DFT results

Formula	Symmetry	Case	Method	Remark	Result
potassium europium fluoride K$_2$EuF$_6$	Immm	for T = 300 K	DFT (r2SCAN)	-	lattice thermal conductivity (a) 3.1 W/(m K); lattice thermal conductivity (b) 1.8 W/(m K); lattice thermal conductivity (c) 1.5 W/(m K)
sulvanite-type Cu$_3$VTe$_4$	-	holes	r2SCAN+SOC	The undoped crystal's own electrons and holes change the coefficient by 10 μV/K or more up to 10¹⁸ per cm³ at 600 K and up to 10¹⁹ at 900 K, and the second set's often at heavier doping and lower temperature too. Those values hang on the gap, and on giving electrons and holes the same relaxation time. r2SCAN usually makes a gap too narrow. HSE06 gives these bands a gap of 1.00 eV	highest power factor over relaxation time (300 K) 7.3 ×10¹⁰ W/(m K² s); highest power factor over relaxation time (600 K) 22 ×10¹⁰ W/(m K² s); highest power factor over relaxation time (900 K) 37 ×10¹⁰ W/(m K² s)
copper gallium aluminum sulfide Cu$_2$GaAlS$_4$	I$\bar{4}$2m	electrons in the conduction band	r2SCAN+SOC	-	highest power factor over relaxation time (300 K) 4.1 ×10¹⁰ W/(m K² s); highest power factor over relaxation time (600 K) 15 ×10¹⁰ W/(m K² s); highest power factor over relaxation time (900 K) 32 ×10¹⁰ W/(m K² s)
niobium cobalt germanide NbCoGe	F$\bar{4}$3m	-	DFT (r2SCAN)	-	largest shear thickness coupling k2 1.0 %; largest clamped film e31f 0.61 C/m²; largest harvesting figure 1.3 GPa